Computed values

When the gas-phase reaction SiH3F → SiH2F + H is calculated with a collision-limit estimate on ωB97M(2)//PBE0-D3(BJ) with Lindemann falloff (remark: not checked against measurements), the log10 of the upper-bound first-order rate constant (s⁻¹) at 300 °C under 100 Pa of N₂ is -21.9.
We ran transition-state theory on optB88-vdW//r2SCAN+rVV10 on the reaction C4H9S* + H2 → BuSH + H* at a full inhibitor layer of butanethiol (bound by BuSH + OH* → C4H9S* + H2O; 3.1 per nm²) on amorphous Ta₂O₅ surface bearing 4.7 OH groups per nm² (supercell area 1.27 nm², p_gas = 10 Pa) (remark: r2SCAN+rVV10 missed its lab check on layers' densities and losses; one patch of a glass that a learned potential made; the slab has a lower form) and found that its Arrhenius activation energy at 250 °C, relative to the adsorbed state is 1.22 eV, its log10 of the rate constant from the adsorbed state in s⁻¹ at 250 °C is -0.8, its log10 of the reverse rate constant in s⁻¹ at 250 °C is 9.3, its Arrhenius desorption energy E_des of the gaseous product, T = 250 °C is 0.83 eV, its log10 k in s⁻¹ for the product desorption step at 250 °C is 9.9 and its log10 of the reactive sticking coefficient at 250 °C is -14.6.
We ran PBEsol at r2SCAN's lattice on Siᵢ in zinc-blende Si₀.₅Ge₀.₅ (an ordered alloy, charge 0, C1 symmetry, local vibrational mode: the 2nd highest of 4) and found that its harmonic wavenumber for a supercell of 64 lattice sites with single-k-point sampling is 434 cm⁻¹.
When wurtzite-type AlN with calcium substituted on 8.33% and hafnium on 8.33% of the cation sites ((0001) layer biaxially strained by +3%, one Al₄₀Ca₄Hf₄N₄₈ quasirandom cell, no configurational averaging) is calculated with LDA (remark: the same calculation in r2SCAN+rVV10 missed its lab check), the k_t² is 26.3 %.
When a surface Al atom (bonded to H and 3 O; 0.6 Å above the adsorbate-free surface's top heavy atom) beside reacted SiH3(NEt2) (split into C4H12NSi (on Al and O) and H (on Al)) on bare, unpassivated (0001) surface of the α polymorph of Al₂O₃ (coverage 0.73 × 10¹⁴ cm⁻²) is calculated with PBEsol ΔSCF on r2SCAN+rVV10 geometries (remark: its lab check passed, but had no case like this; its calibration, in a metal, may not carry over; other products may be lower), the Al 2p3/2 XPS peak position on a binding-energy scale zeroed at the adsorbate-free surface's vacuum level and calibrated with one measured line is 78.09 eV.
We ran PBEsol on r2SCAN+rVV10 geometries on rutile TiO2 with 1 Y for Ti and 1 V for Ti in 8 formula units (lowest arrangement found, stress-free, space group Cm, the ideal rutile cell's axes a ≤ b) (remark: not checked against measurements; functionals give different forms of the rutile cell) and found that its mean V Born charge Z* parallel to a is 5.29 e, its average Born effective charge of V along the b axis is 5.29 e, its average Born effective charge of V along the c axis is 5.87 e, its mean O Born charge Z* parallel to a is -2.71 e, its average Born effective charge of O along the b axis is -2.71 e and its average Born effective charge of O along the c axis is -3.16 e.
We ran HISS on O-site vacancy in amorphous quaternary In–Ga–Zn–O, In:Ga:Zn = 1:1:2 (Δμ = 0 relative to ½O₂, E_F = CBM, sample 6 with 162 atoms) (remark: a learned potential made the glass; not checked against measurements) and found that its formation energy at the most stable site in charge state +2 is 3.77 eV and its formation energy at the most stable site in charge state 0 is 3.01 eV.
When polar orthorhombic (Pca21) Hf0.5Zr0.5O2 with Tb on 12.5% of the cation sites and compensating vacancies on 3.12% of the O sites (stress-free, one quasi-random Hf14Zr14Tb4O62 cell) is calculated with HSE06 (remark: not checked against measurements), the B_VRH is 197 GPa and the modulus of rigidity (Hill average) is 89 GPa.
We ran PBEsol on the tetragonal (P42/nmc) phase of Hf₀.₂₅Zr₀.₇₅O₂ doped with Gd on 12.5% of cation sites, with 3.12% of the O sites vacant for charge compensation (cell and ions relaxed to zero stress, single Zr₂₁Hf₇Gd₄O₆₂ SQS cell) (remark: the same calculation in r2SCAN+rVV10 missed its lab check; the tetragonal cell is distorted, and is tetragonal only on average) and found that its direction-averaged clamped-strain static permittivity is 35.6, its lowest principal static dielectric constant at constant strain is 30.3, its intermediate principal component of the static permittivity tensor (clamped) is 36.6 and its largest eigenvalue of the static dielectric tensor at fixed strain is 39.8.
When Ge-doped t-ZrO₂ (P42/nmc, 6.25% Ge on cation sites) (coherent with the (001) plane of the polar phase at +1% biaxial strain, in its own most stable orientation, one SQS supercell (Zr₃₀Ge₂O₆₄)) is calculated with LDA (remark: not checked against measurements; the tetragonal cell is distorted, and is tetragonal only on average), the smallest of the three pseudocubic lattice parameters is 4.999 Å, the intermediate edge length of the pseudocubic cell is 5.048 Å and the largest pseudocubic lattice parameter is 5.280 Å.
When Na_Mo in rhombohedral MoS₂ (at the chemical-potential limit giving the lowest formation energy, Δμ(Na) = -1.89 eV, Δμ(Mo) = -2.72 eV (elemental references)) is calculated with r2SCAN+rVV10 with HSE06 band edges (remark: the defect may not keep this charge in a larger cell; an unsure finite-size correction; not checked against measurements), the defect formation energy at the valence band maximum (q = -4) is 9.03 eV.
We ran LC-ωPBE-D3(BJ)/SMD//B3LYP-D4 on NH₃-facilitated water attack on cluster-modeled SiO₂ (Si(OSiH₃)(OH)₂-OSiH₃) with Si-O bond rupture in an aqueous medium (1 M etchant, 3 more waters treated explicitly, associative channel) (remark: this method missed its lab check) and found that its Gibbs energy of activation at 25 °C taken as the largest increase from the reactants or any preceding minimum is 69.1 kJ mol⁻¹ and its per-bond log10 TST rate (rate in s⁻¹) for 1 M etchant at T = 25 °C is 0.7.
We ran LAK on r2SCAN geometries on an O atom (neighbours Ga at 1.85 Å (which has 3 O), Zn at 1.92 Å (4 O), In at 2.14 Å (6 O); 3.21 Å from the defect) at an O vacancy (charge +1; the missing O was bonded to 1 Ga and 2 Zn; nearest metals Zn at 1.8 Å, Ga at 1.9 Å, Zn at 2.3 Å, Zn at 3.5 Å and Zn at 3.6 Å) in amorphous In-Ga-Zn oxide (In:Ga:Zn = 1:1:4) (remark: not checked against measurements; a learned potential made the glass; this form is never the stable one in HSE06) and found that its Fermi contact coupling A_iso of ¹⁷O is -25.7 MHz, its smallest-magnitude principal value of the ¹⁷O hyperfine tensor is -15.3 MHz, its principal ¹⁷O HFCC (middle in magnitude) is -15.6 MHz and its principal ¹⁷O hyperfine coupling constant of largest magnitude is -46.2 MHz.
When the reaction O-[C3H9Si]* + MoO2Cl2 → O-MoOCl2(O[C3H9Si])* at a full inhibitor layer of (dimethylamino)trimethylsilane (bound by SiMe3(NMe2) + H* → SiC3H9* + C2H7N; 2.0 per nm²), less one molecule per cell, on beta-Si₃N₄ (0001) with 6.0 OH and 6.0 NH groups per nm² (supercell area 1.50 nm², p_gas = 10 Pa) is calculated with transition-state theory on HSE06-D3(BJ)//r2SCAN+rVV10 (remark: not checked against measurements; an unconfirmed saddle; the slab has a lower form; with estimated vibrations), the log10 of the site-normalised net rate (s⁻¹) at 250 °C, parallel reactions not considered is -18.2, the log10 of the site-normalised net rate (s⁻¹) at 400 °C, parallel reactions not considered is -14.2 and the log10 of the site-normalised net rate (s⁻¹) at 550 °C, parallel reactions not considered is -11.6.
When the cadmium–tungsten neutral-atom pair in isolation (lowest-energy electronic solution found, interaction potential in units of the bare nucleus–nucleus Coulomb energy) is calculated with scalar-relativistic r2SCAN (remark: not checked against measurements; lacks spin-orbit coupling, which matters here), the screening function at an interatomic distance of 1.1 Å is 0.00361, the screening function at an interatomic distance of 1.2 Å is 0.00257, the screening function at an interatomic distance of 1.3 Å is 0.00184, the screening function at an interatomic distance of 1.4 Å is 0.00133, the screening function at an interatomic distance of 1.5 Å is 0.000962 and the screening function at an interatomic distance of 1.6 Å is 0.000693.
We ran PBE0-D3(BJ) on r2SCAN+rVV10 geometries on the reaction B-N + H2O → B-OH + H-N of one molecule with one B-N bond in a-SiBCN containing 8 at.% H (Si₂₈B₂₄N₅₄C₈H₁₀ cell) (at one 1.44 Å bond picked for a low product, with the attacked B bonded to 2 N and 1 C, and the leaving N to 1 H and 2 B at angles of 104° and 114° to the bond) (remark: the same calculation in r2SCAN+rVV10 missed its lab check on reaction energies; the glass is a bond-switching model; this glass's gap and easiest reactions may be those of defects) and found that its ΔE_r with respect to the isolated gas molecule and the empty glass host (exothermic if < 0) is -2.34 eV.
We ran r2SCAN-D4//ωB97X-D3(BJ) on the gas-phase dissociation HiPr-amd → CH3CHNC(CH3)NHCH(CH3)2 + CH3 (parent molecule: N,N'-diisopropylacetamidine) (remark: not checked against measurements) and found that its bond cleavage energy at 0 K is 2.73 eV.
We ran r2SCAN+rVV10 on zinc blende GaN with Ca on 4.17% of the cation sites and Zr on 4.17% of the cation sites (stress-free, one quasi-random Ga44Ca2Zr2N48 cell) (remark: not checked against measurements) and found that its a-axis length is 4.540 Å.
When the first transition state in the aqueous cleavage of the Si-N bond of SiF3-NH2 (a cluster model of silicon nitride) by acid hydrolysis with H3O⁺ (3 further explicit waters, etchant at 1 mol/L, associative path; at this point: Si-O forms and H transfer) is calculated with ωB97M-V/SMD//B3LYP-D4, the Wiberg bond index of the Si–N bond to the leaving group is 0.89, the intrinsic atomic orbital partial charge on the central silicon atom is 2.01 e, the intrinsic atomic orbital (IAO) charge of the departing nitrogen is -1.05 e and the Wiberg bond index of the forming Si–O bond is 0.24.
We ran r2SCAN+rVV10 on Mo(C₆H₆)₂ adsorbed at the bare (010) face of α-MoO₃ (molecular adsorbate, areal density 0.77 nm⁻²) (remark: not checked against measurements; the gap nearly closes, so it's sensitive to the cell and method; at best metastable, as a reacted form is lower in r2SCAN+rVV10) and found that its adsorption energy (negative if bound) is -2.24 eV.
When the reaction Mo((CH3)3CNH2)(NH)* → Mo(NH)* + (CH3)3CNH2* on Mo/N-terminated β-Mo2N(001) is calculated with rev-vdW-DF2 (remark: this method missed its lab check; no saddle, and the path may rise further), the energy barrier of the proposed pathway from the adsorbed reactant is 0.41 eV.
When CHCHCHCHCHCH(a) → CHCHCHCH(a) + C₂H₂(a) on the molybdenum (110) surface is calculated with harmonic transition-state theory on rev-vdW-DF2 (remark: this method missed its lab check on barriers), the log10(k_f/s⁻¹) at 200 °C is 8.2, the log10(k_f/s⁻¹) at 300 °C is 9.1, the log10(k_f/s⁻¹) at 400 °C is 9.7 and the log₁₀(k_−1/s⁻¹), reverse step, per site with θ = 1 for each reacting adsorbate, T = 300 °C is -0.9.
When gaseous Ga(MeCp)Me (name: methyl(methylcyclopentadienyl)gallium) is calculated with ωB97X-D3(BJ), the zero point energy (ZPE) is 3.990 eV.
When the gas-phase dissociative ionization e⁻ + Pd(acac) → Pd⁺ + acac + 2 e⁻ (acac: acetylacetonato) is calculated with PBE0-D3(BJ)//ωB97X-D3(BJ) (remark: not checked against measurements), the reaction threshold energy from thermochemistry at 0 K is 10.91 eV.